Computed values

low-density non-crystalline InGaZnO4 (mass density 4.75 g/cm³), O atom (bonded to 2 In and 1 Ga at 1.84 to 2.20 Å), defect-free, quenched sample 7 / LAK on r2SCAN geometries (remark: such values missed their lab check; a learned potential made the glass) / C_Q(¹⁷O): 4.51 MHz